Computed values

Task: estimate the PBE result for Co2IrAg (space group Pmm2).
Answer: total magnetic moment per atom 1.01 μB per atom

Q: What does PBEsol give for Hg2Sb2Te5 (space group P-3m1) (P-3m1 order with 29% unlike pairs)?
A: The computed electronic band gap is 0.00 eV.